Calculated properties

Q: What does DFT-r2SCAN give for an O atom (bonded to 1 In and 2 Ga; 3.74 Å from the defect) at interstitial H (charge +1; as a hydroxyl; nearest metals Zn at 2.2 Å, Zn at 2.4 Å, In at 2.5 Å, Ga at 2.7 Å and Ga at 2.8 Å) in glassy InGaZnO4 (remark: not checked against measurements; a learned potential made the glass; without the cell's charged background, about 0.2 eV higher per unit of positive charge; with the core hole its sign may differ)?
A: The initial-state O 1s binding-energy shift (relative to its element's mean in the defect-free film) is 0.15 eV and the initial-state O 1s binding-energy shift (relative to the same atom without the defect) is 0.06 eV.